Computed values

At the LAK ΔSCF on r2SCAN geometries level, an O atom (bonded to 2 Ti at 1.85 to 2.08 Å and 1 Hf at 2.06 Å; 2.4 Å from the defect's centre; 1.5 Å outside the electrode's outer plane) at interstitial F (2.5 Å into the amorphous HfO2 from the electrode's outer plane) in a stack of TiN(001)–amorphous HfO2–TiN(001) junction with O added at an areal density of 5.2 nm⁻² (remark: atoms' shifts narrowly missed their lab check; one small model of the interface; the stack has a lower, rebuilt form; includes a wider rearrangement of the stack; atoms move off their sites; the shift's zero is unsure by a few tenths of an eV) shows an O 1s BE shift (reference: mean peak position in defect-free amorphous HfO2, 3–5.5 Å from the metal) of -0.75 eV. At the DFT-r2SCAN level, a Zn atom (bonded to 4 O; 2.54 Å from the defect) at interstitial H (charge -1; as a hydroxyl; nearest metals Ga at 2.4 Å, Zn at 2.5 Å, Zn at 2.5 Å, Zn at 2.7 Å and Ga at 2.7 Å) in amorphous In-Ga-Zn oxide (In:Ga:Zn = 1:3:2) (remark: such values missed their lab check; a learned potential made the glass; metals trap two of the electrons, and in HSE06 such forms are almost never as stable as charge +1; includes a lasting rearrangement of the glass) shows a ⁶⁷Zn NQCC (C_Q) of 23.6 MHz and a quadrupole asymmetry parameter η of 0.89.